Formula; System; Method; Remark; Initial-state contribution to the O 1s binding energy shift from the average over O atoms in the defect-free film [eV]; Defect-induced initial-state shift in the O 1s binding energy of the same atom [eV]
amorphous InGaZnO4 generated with a cooling rate of 270 K/ps; "O atom (bonded to 2 In and 1 Ga; 3.71 Å from the defect) at interstitial H (charge +1; as a hydroxyl; nearest metals Zn at 2.2 Å, Ga at 2.4 Å, Zn at 2.6 Å, Zn at 2.7 Å and In at 2.7 Å)"; DFT (r2SCAN); "not checked against measurements; a learned potential made the glass; without the cell's charged background, about 0.2 eV higher per unit of positive charge; with the core hole its sign may differ"; 0.45; 0.15